{"formula": "ordered Sn0.5Ge0.5Sb2Te4", "sg": "No. 12", "xc": "vdW-DF-cx", "mean atomic volume [Å³ per atom]": 32}